First-principles data

Formula, Case, Method, Remark, Result
low-density amorphous InGaZnO₄ (5.53 g/cm³), "O atom (bonded to 2 Ga and 1 Zn; 2.40 Å from the defect) at an O vacancy with one H 2.7 Å away (charge -1; as H on metal; the missing O was bonded to 1 Ga and 2 Zn; the metals nearest to the vacant site are Ga at 1.4 Å, Zn at 1.8 Å, Ga at 2.9 Å, Zn at 3.4 Å and Ga at 3.7 Å)", LAK on r2SCAN geometries, "such values missed their lab check; a learned potential made the glass; metals trap two of the electrons, and in HSE06 such forms are almost never as stable as charge +1", ¹⁷O quadrupole coupling C_Q (eQV_zz/h) 3.80 MHz
aqueous cleavage of the Si-As bond of SiH2(OH)-AsH2 (a cluster model of arsenic-doped silicon) by HF2⁻ with NH4⁺, "explicit solvation by 3 extra waters, 1 molar etchant in preassociated form, associative channel", ωB97M-V/C-PCM//B3LYP-D4, this method missed its lab check, "Gibbs energy change ΔG for forming the prereaction complex from the separated reactants at 25 °C 29.3 kJ/mol; relative Gibbs energy of TS1 (Si-F bond forming and H transfer, 25 °C, separated reactants taken as zero) 49.1 kJ/mol; G(adduct intermediate) − G(separated reactants) at 25 °C 36.5 kJ/mol; product-complex free energy at 25 °C, referenced to the free reactants -70.6 kJ/mol"
tetragonal (P42/nmc) HfO2 with Al on 3.12% of the cation sites and H on 1.56% of the anion sites, "stress-free, one quasi-random Hf31AlO63H cell", DFT-LDA, "the same calculation in r2SCAN+rVV10 missed its lab check; the tetragonal cell is distorted, and is tetragonal only on average", "average clamped static dielectric constant 28.3; smallest principal component of the clamped static dielectric tensor 18.8; median principal value of the static relative permittivity tensor, constant strain 30.3; largest principal low-frequency dielectric constant, clamped (fixed strain) 35.8"
"a single Ti adatom on Mo(110), with half a layer of O in threefold hollows (2×1)", including any reaction with the surface, r2SCAN+rVV10, "this method missed its lab check; it reacts with the surface, and a lower structure may well be missing", energy released on adsorbing a free atom from vacuum (positive if exothermic) 5.05 eV